Simulation summary

[r2SCAN+rVV10] monoclinic C₁₂H₁₂NO₂P (P2₁): average Bader volume of C = 12.0 Å³, average Bader volume of H = 5.9 Å³, average Bader volume of P = 4.5 Å³, average Bader volume of O = 16.6 Å³, average Bader volume of N = 13.7 Å³
[r2SCAN] gamma-magnesium dihydride (Pbcn): elastic constant C44 = 36.6 GPa, elastic constant C55 = 40.5 GPa, elastic constant C66 = 42.4 GPa
[r2SCAN] monoclinic La₂Ag₂Al₃ (C2/m): optical reflectivity R at 450 nm = 57 %, optical reflectivity R at 550 nm = 58 %, optical reflectivity R at 633 nm = 57 %, optical reflectivity R at 650 nm = 57 %
[r2SCAN + spin-orbit coupling] triclinic LaVN₃ (P1): valence-band spin splitting = 0.00 meV, α (VB spin splitting) = 0.15 eV Å, spin splitting of the conduction band = 5 meV
[r2SCAN+rVV10] tetragonal Ba₂SbTe₅ (I4mm): Drude plasma energy ħΩ_p = 4.24 eV, √⟨v_F²⟩ = 10.2 ×10⁵ m/s, figure of merit ρ_0λ = 30.3 ×10⁻¹⁶ Ω m², smallest intraband plasma frequency = 1.25 eV, highest plasma frequency ω_p in any direction = 5.12 eV, resistivity × MFP along the best axis = 21.0 ×10⁻¹⁶ Ω m²
[r2SCAN shifted to the HSE06 gap + spin-orbit coupling] Ba4BiSbO (I4mm): static index of refraction (electronic only) = 2.95, high-frequency dielectric constant ε_∞ = 8.69, refractive index at 589 nm = 3.56, long-wavelength Δn = 0.091, birefringence Δn at 589 nm = 0.211, energy at which direct absorption first reaches 1 per micrometre = 0.85 eV
[r2SCAN] orthorhombic V₂Fe₃Pt₃ (Pmmm): magnetization = 0.40 T, electron spin polarisation at ε_F = -80 %
[r2SCAN] hexagonal YSc₂Ga₆ (P6/mmm): real part ε_1 of the complex permittivity for 633 nm light = 7.7, imaginary part of the relative permittivity at 633 nm = 21
[r2SCAN] cubic LiIrCdH₆ (F4̄3m): minimum Ir–H interatomic distance = 1.66 Å, minimum Cd–H interatomic distance = 2.40 Å, minimum Li–H interatomic distance = 2.40 Å
[r2SCAN] hexagonal SrPdPt₃B (P6/mmm): minimum Pt–B interatomic distance = 2.19 Å, minimum Pd–Pt interatomic distance = 2.79 Å, minimum Sr–Pt interatomic distance = 3.15 Å, minimum Sr–Pd interatomic distance = 3.19 Å
[r2SCAN+U shifted to the HSE06 gap] 8H hexagonal barium manganese trioxide: static index of refraction (electronic only) = 2.25, high-frequency dielectric constant ε_∞ = 5.05, refractive index at 589 nm = 2.35, long-wavelength Δn = 0.166, birefringence Δn at 589 nm = 0.198, Abbe number V_d = 15
[HSE06] monoclinic Ba₂ZnCl₆ (P2₁/c): calculated band gap = 6.07 eV
[r2SCAN] Y3HfRu4 (P4/mmm): imaginary part of the dielectric constant due to interband transitions at 3 eV = 11, imaginary part of the dielectric constant due to interband transitions at 5 eV = 11
[r2SCAN+rVV10] triclinic C₁₂H₈BrCuN₂ (P1̄): electron band mass = 8.10 mₑ
[r2SCAN] Sc2Pt4GaSi (Amm2): average interband ε₂ between 800 and 2500 nm = 16
[r2SCAN+U] Ca2Fe3O8 (P-1): bulk modulus B = 113 GPa
[r2SCAN] orthorhombic Ti₃CO₂ (Fddd): bulk resistivity times mean free path along the axis where the product is largest = 25.4 ×10⁻¹⁶ Ω m²
[r2SCAN] tetragonal AgGa₆ (P4/mmm): imaginary part of the dielectric constant due to interband transitions at 0.5 eV = 61, imaginary part of the dielectric constant due to interband transitions at 0.75 eV = 62, imaginary part of the dielectric constant due to interband transitions at 1 eV = 75, imaginary part of the dielectric constant due to interband transitions at 1.25 eV = 59, imaginary part of the dielectric constant due to interband transitions at 1.5 eV = 46, imaginary part of the dielectric constant due to interband transitions at 2 eV = 40
[r2SCAN] rhombohedral Na₃Y₃PdO₈ (R3̄m): minimum Pd–O interatomic distance = 2.07 Å, minimum Y–O interatomic distance = 2.24 Å, minimum Na–O interatomic distance = 2.45 Å
[r2SCAN+rVV10] monoclinic Pd₅RhTe₁₂ (C2/m): ΔH_f = -0.34 eV/atom
[r2SCAN] monoclinic K₂GeCl₄F₂ (C2/m): chlorine 3p occupation number per atom = 5.5, chlorine 3p band centre (filled states only, valence band top at zero) = -1.42 eV, fluorine 2p occupation number per atom = 5.6, fluorine 2p band centre (filled states only, valence band top at zero) = -3.29 eV
[r2SCAN+rVV10] C24H16Cl4Cu2FeN8 (P-1): average Bader volume of Cu = 14.7 Å³, average Bader volume of Fe = 7.6 Å³, average Bader volume of C = 10.8 Å³, average Bader volume of N = 14.6 Å³, average Bader volume of H = 5.8 Å³, average Bader volume of Cl = 28.6 Å³
[r2SCAN+rVV10] tetragonal In₂TeS₂ (I4₁md): elastic constant C11 = 40.9 GPa, elastic constant C12 = 9.0 GPa, elastic constant C13 = 11.5 GPa, elastic constant C33 = 36.7 GPa, elastic constant C44 = 14.4 GPa, elastic constant C66 = 9.4 GPa
[r2SCAN] rhombohedral Sc₄ZnGaAl₂ (R3̄m): elastic constant C11 = 178 GPa, elastic constant C12 = 46.3 GPa, elastic constant C13 = 21.3 GPa, elastic constant C33 = 203 GPa, elastic constant C44 = 40.4 GPa, elastic constant C14 = -35.2 GPa
[r2SCAN+U+rVV10] monoclinic RbMnPdCl₆ (Cm): max. atomic-sphere spin moment m_s = 4.34 μB
[r2SCAN] tetragonal Fe₃CuAl₄ (P4/mmm): absorption cross section per unit volume of a small sphere in water from 400 to 700 nm = 17 μm²/μm³, absorption cross section per unit volume of a small sphere in water from 700 to 1350 nm = 5.6 μm²/μm³
[r2SCAN+U] orthorhombic TlTi₂F₇ (Cmmm): ΔE to next VB (same spin) = 0.00 eV
[r2SCAN+U] InNpVCl6 (P-31c): total magnetic moment per atom = 0.00 μ_B/atom
[r2SCAN] Cu5ZnGa2 (I4/mmm): unscreened free-carrier plasma energy ħω_p = 8.58 eV, lowest of the three principal unscreened plasma energies = 8.41 eV, ħω of the lowest plasmon = 14.93 eV, −Re(ε)/Im(ε) at a wavelength of 633 nm = 0.95, solar absorptance at zero transmittance = 23 %, light transmittance τ_v of a 10 nm layer = 27 %
[r2SCAN+rVV10 shifted to the HSE06 gap] monoclinic C₁₅H₁₆BrNO₄ (P2₁): static index of refraction (electronic only) = 1.70, high-frequency dielectric constant ε_∞ = 2.88, refractive index at 589 nm = 1.73, long-wavelength Δn = 0.096, birefringence Δn at 589 nm = 0.106, Abbe number V_d = 32
[r2SCAN] BaSr2(PO4)2 (R-3m): bulk-to-shear modulus ratio = 2.04, longitudinal sound velocity = 5.59 km s⁻¹, shear wave velocity = 3.04 km s⁻¹, Debye velocity = 3.39 km s⁻¹, Θ_D = 426 K, minimum lattice thermal conductivity κ_min = 1.2 W/m-K
[r2SCAN] PbBiCu4FeS6 (Pmc21): lead 6s occupation number per atom = 2.0, lead 6s band centre (filled states only, valence band top at zero) = -7.96 eV, lead 6p occupation number per atom = 1.5, bismuth 6s occupation number per atom = 1.9, bismuth 6s band centre (filled states only, valence band top at zero) = -10.87 eV, bismuth 6p occupation number per atom = 2.3